At the RPBE//rev-vdW-DF2 level, RhAl(110) slab with Al/Rh termination and a N(CH₃)₃ adsorbate layer (slab cell with a surface area of 1.01 nm²) (remark: not checked against measurements) shows an average E_ads at 1.0 adsorbates/nm², negative for exothermic adsorption of -0.12 eV, an average E_ads at 2.0 adsorbates/nm², negative for exothermic adsorption of 0.02 eV and an average E_ads at 3.0 adsorbates/nm², negative for exothermic adsorption of 0.34 eV.

At the ωB97M-V//r2SCAN+rVV10 level, SiH2(NMe2)2 adsorbed on hydroxylated anatase TiO2(001), with 4.7 terminal OH per nm² (associative (non-dissociative) adsorption at 0.78 nm⁻²) (remark: not checked against measurements; the real surface's reconstruction is left out) shows an E_ads (negative for stable adsorption) of -1.55 eV.

According to a collision-limit estimate on PBE0-D3(BJ), the gas-phase reaction MoI2 → MoI + I (remark: not checked against measurements) has an upper-bound log10 k(p→∞) at 200 °C, with k in s⁻¹ of -11.8, an upper-bound log10 k(p→∞) at 300 °C, with k in s⁻¹ of -7.1 and an upper-bound log10 k(p→∞) at 400 °C, with k in s⁻¹ of -3.7.

At the optB88-vdW//rev-vdW-DF2 level, the reaction Ti(NH)Cl* → Ti(NH)* + Cl* on N/Ti-terminated TiN(100) (remark: the same calculation in rev-vdW-DF2 missed its lab check) shows an activation energy from the adsorbed reactant of 1.45 eV.

According to HSE06 (partly with r2SCAN force constants) + T-matrix and Boltzmann transport, B_N in wurtzite GaN (1E20 defects/cm3 of charge +4, B shifted off its lattice site (interstitial-like, adjacent vacancy), no phonon scattering by carriers, direction-averaged) (remark: the same calculation in r2SCAN missed its lab check on dopants that give free carriers; the defect's scattering is probably a little low; from a small supercell, whose images affect the defect strongly; the force constants are rough) has a phonon thermal conductivity kph at 300 K for a Casimir length of 20 nm of 11.7 W m⁻¹ K⁻¹, a phonon thermal conductivity kph at 300 K for a Casimir length of 100 nm of 18.8 W m⁻¹ K⁻¹ and a phonon thermal conductivity kph at 300 K for a Casimir length of 1000 nm of 27.5 W m⁻¹ K⁻¹.

According to r2SCAN+rVV10, the band of the bend of CH bonded to two C and Hf (the 5th highest in wavenumber of 6 such; 2 modes per cell) at the reacting site after the step O-H* + O-Hf(C5H5)(NMe2)2* → (O)2Hf(C5H5)(NMe2)* + HNMe2 (earlier: HfCp(NMe2)3 binds at O-H and loses NMe2 as HNMe2) on a-SiO₂ with 4.1 surface OH sites per nm² (1.5 nm² per periodic cell) (remark: such values missed their lab check in r2SCAN+rVV10; one small patch, and a learned potential made the glass; the product may have lower forms) has a harmonic wavenumber of the lowest mode in the band of 912 cm-1 and a ν̃_harm of the band's highest-wavenumber component of 941 cm-1.

According to r2SCAN+rVV10//rev-vdW-DF2, CH₂C(CH)OH* → CH₂C(CH)O* + H* on Pt(111) (remark: the same calculation in rev-vdW-DF2 missed its lab check) has an activation energy from the adsorbed reactant of 0.88 eV.

At the r2SCAN-D4//ωB97X-D3(BJ) level, the gas-phase oxidative addition MoCp2 + H2O → MoHCp2(OH) (remark: the same calculation in ωB97M-V missed its lab check on activation energies) shows an enthalpic barrier at 298 K from infinitely separated reactants along the triplet reaction path of 111.7 kJ/mol.

At the ωB97M-V//r2SCAN+rVV10 level, tetrakis(dimethylamido)hafnium adsorbed on a full inhibitor layer of aniline (bound by aniline + OH* → C6H6N* + H2O; 4.5 per nm²), less one molecule per cell, on amorphous Al2O3 with 7.2 OH per nm² (1.11 nm² cell) (remark: not checked against measurements; one patch of a glass that a learned potential made; the slab has a lower form) shows a molecular E_ads, negative for exothermic adsorption of -0.85 eV.

At the PBEsol ΔSCF on r2SCAN+rVV10 geometries level, a C atom (bonded to 3 H and C; C-C 1.52 Å) of intact adsorbed SiH3(NiPr2) on clean a-InGaZnO₄ slab (coverage 0.86 × 10¹⁴ cm⁻²) (remark: its lab check passed, but had no case like this; one small patch, and a learned potential made the glass; partly dissociated, with a bond stretched by over 18%; at best metastable, as a reacted form is lower; a bond of the surface opens) shows a C 1s core-level binding energy (CLBE, from the surface's pre-adsorption vacuum level, aligned to one measured peak) of 291.09 eV.

At the transition-state theory on ωB97M-V//PBE0-D3(BJ) level, the gas-phase reaction GaMe3 + H2O → GaMe2(OH) + CH4 (remark: not checked against measurements; the barrier from the reactants' complex may be much higher) shows a log10 of the effective first-order rate constant in s⁻¹ for 100 Pa of coreactant at 200 °C of -2.8, a log10 of the effective first-order rate constant in s⁻¹ for 100 Pa of coreactant at 300 °C of -1.8 and a log10 of the effective first-order rate constant in s⁻¹ for 100 Pa of coreactant at 400 °C of -1.1.

At the transition-state theory on optB88-vdW//r2SCAN+rVV10 level, the reaction nPrCOOH → C4H7O* + O* + H* (in which further bonds part too; nPrCOOH = butanoic acid) on bare tungsten(110) (1.13 nm² surface unit cell, gas-phase pressure of 10 Pa) (remark: r2SCAN+rVV10 missed its lab check on sticking probabilities; with estimated vibrations) shows a log10 of the reactive uptake coefficient at 250 °C of 0.0.

According to HISS + transition-state theory with a kT/h prefactor, a regular Si-O bond near the interface of HfO2/SiO2 on Si0.75Ge0.25(001) strained to Si (0.5 Å into the amorphous SiO2 from interface 1, the upper (001) face of Si0.75Ge0.25 against SiO2, total charge 0, reaction: Si-O + NH3 → Si-NH2 + H-O) (remark: one path at one site in one model; may include a change elsewhere in the stack; not checked against measurements) has a log10 of the ZPE-corrected forward rate constant in s⁻¹ at 125 °C of -25.0 and a log10 of the ZPE-corrected forward rate constant in s⁻¹ at 400 °C of -9.3.

According to r2SCAN+rVV10, a t-HfO₂ (100) slab in vacuum (P42/nmc, 8 cation layers) (indices based on a 3.6 × 3.6 × 5.2 Å unit cell, F substituted for 2 O per 37 Å² on each face, 2 F per O removed) (remark: not checked against measurements; it may have no barrier to the lower form; only metastable) has a bond length averaged over cation layer 1 as counted from each of the two surfaces of 2.049 Å, a bond length averaged over cation layer 2 as counted from each of the two surfaces of 2.139 Å, a bond length averaged over cation layer 3 as counted from each of the two surfaces of 2.152 Å and a bond length averaged over cation layer 4 as counted from each of the two surfaces of 2.145 Å.

At the LAK on r2SCAN geometries level, an O atom (bonded to 3 In at 2.07 to 2.19 Å) in non-crystalline In–Ga–Zn oxide with [In]:[Ga]:[Zn] = 10:1:1 (defect-free, melt-quenched sample 2) (remark: such values missed their lab check; a learned potential made the glass) shows a ¹⁷O quadrupolar coupling constant C_Q of 3.01 MHz.

At the PBE0-D3(BJ) on r2SCAN+rVV10 geometries level, the reaction Si-O + NH3 → Si-NH2 + H-O of one molecule with one Si-O bond in amorphous Al₂SiO₅ network (single representative site, bond length 1.61 Å, bond angle 150° at the leaving O, nearest neighbors 4 O for the attacked Si and 1 Si and 1 Al for the leaving O) (remark: a learned potential made the glass; the attacked bond doesn't fully break) shows a calculated HOMO–LUMO gap of the product cell at Γ of 6.42 eV.

According to r2SCAN, Br_O in cubic In₂O₃ (most favourable atomic arrangement for each defect charge) (remark: not checked against measurements) has a relaxation volume (charge state +1, electron reservoir at the VBM) of 16.5 Å3, a relaxation volume ΔV_rel of the +1 charge state, Fermi energy at the conduction band edge of 21.9 Å3, a minimum dE_f/dε over defect orientations for biaxial tensile strain in the (001) plane, q = +1, EF at the VBM of -205 meV/%, a maximum dE_f/dε over defect orientations for biaxial tensile strain in the (001) plane, q = +1, EF at the VBM of -129 meV/%, a strain derivative of the defect formation energy for uniaxial stress along [110] (tensile strain positive), charge state +1, EF at the VBM, minimum over defect orientations of -132 meV/% and a formation energy change per unit tensile strain under [110] uniaxial stress, highest value over orientations, q = +1, EF at the valence band maximum of 3 meV/%.

According to r2SCAN, a Zn atom (bonded to 4 O at 1.87 to 2.02 Å) in amorphous GaZnO_x (Ga/Zn = 1/1) (defect-free, melt-quenched sample 1) (remark: such values missed their lab check; a learned potential made the glass) has a ⁶⁷Zn quadrupole coupling C_Q (eQV_zz/h) of -18.1 MHz and a quadrupolar asymmetry of 0.18.

At the ωB97M-V//PBE0-D3(BJ) level, gaseous ReCp(C2Me2)(CO)2 (C2Me2: 2-butyne) shows a spin multiplicity of the ground state of 1.

At the r2SCAN level, an O atom (bonded to 2 In and 2 Ga; 3.93 Å from the defect) at interstitial H (charge -1; as a hydroxyl; nearest metals In at 2.5 Å, In at 2.7 Å, In at 2.7 Å, In at 2.7 Å and In at 2.8 Å) in amorphous InGaO_x (In/Ga = 3/1) (remark: not checked against measurements; a learned potential made the glass; it may ionize in a larger cell; metals trap two of the electrons, and in HSE06 such forms are almost never as stable as charge +1; without the cell's charged background, about 0.2 eV higher per unit of positive charge; with the core hole its sign may differ) shows an O 1s BE shift (initial state only) vs. mean O BE of the defect-free film of 0.43 eV and an initial-state contribution to the O 1s binding energy shift, referenced to the same atom with no defect present of -0.31 eV.

According to binary-encounter-Bethe (BEB) theory on Hartree-Fock orbitals with an ωB97M-V threshold, gaseous BMe2Et (name: ethyldimethylborane) (remark: not checked against measurements) has a maximum total EI cross section of 13.4 Å² and an electron kinetic energy at the ionisation cross-section peak (E_peak) of 74 eV.

At the LAK on r2SCAN geometries level, a Ga atom (neighbours O at 1.86, 1.88, 1.91, 1.99 and 2.06 Å; nearest metal Ga at 2.95 Å; 4.65 Å from the defect) at an O vacancy (charge +1; the missing O was bonded to 3 Ga; nearest metals Ga at 1.7 Å, Ga at 2.0 Å, Ga at 2.3 Å, Ga at 3.3 Å and Ga at 3.3 Å) in amorphous form of Ga₂O₃ (remark: a learned potential made the glass; this form is never the stable one in HSE06) shows a site-projected s spin magnetisation (PAW sphere) of 0.003 electrons, a spin-up minus spin-down p occupancy of the atom's PAW sphere of 0.003 electrons and a d-projected spin population within the atomic PAW sphere of 0.001 electrons.

According to scalar-relativistic CCSD(T), an isolated F⁰–V⁰ atom pair (lowest state found, E(AB) − E(A) − E(B)) (remark: not checked against measurements) has an interaction energy ΔE_int at 0.125 Å of 10251.0 eV, an interaction energy ΔE_int at 0.15 Å of 7469.6 eV, an interaction energy ΔE_int at 0.25 Å of 2661.0 eV, an interaction energy ΔE_int at 0.3 Å of 1767.0 eV, an interaction energy ΔE_int at 0.35 Å of 1240.4 eV and an interaction energy ΔE_int at 0.4 Å of 898.1 eV.

According to r2SCAN, a surface Si vacancy on Si-terminated ZrSi₂(130) (C49 structure) (bulk-truncated surface, most stable termination) (remark: this method missed its lab check on pure metals' adatoms; a lower path may exist; this ideal face wouldn't be stable in equilibrium) has a hopping barrier across [001] of 2.13 eV.